| Formula | Space group | Case | Method | Ionization potential (IP) [eV] |
|---|---|---|---|---|
| Sr<sub>3</sub>WO<sub>6</sub> (tristrontium tungstate) | No. 12 | (111) surface, O-terminated, with O and O beneath, from the bulk band edges | HSE06 | 6.4 |
| IrP<sub>3</sub>O<sub>9</sub> | No. 2 | (01-1) surface, O-terminated, with P beneath, from the bulk band edges | r2SCAN | 7.6 |
| C<sub>2</sub>H<sub>3</sub>CuN<sub>4</sub>S | No. 14 | (100) surface, terminated by H (out of CH), with C (out of CH) and 2 H beneath, from the bulk band edges | HSE06 | 4.2 |
| La<sub>2</sub>Mn<sub>2</sub>O<sub>3</sub>Se<sub>2</sub> | No. 139 | (001) surface, terminated by half a plane of Se, with La beneath, from the bulk band edges | r2SCAN | 5.2 |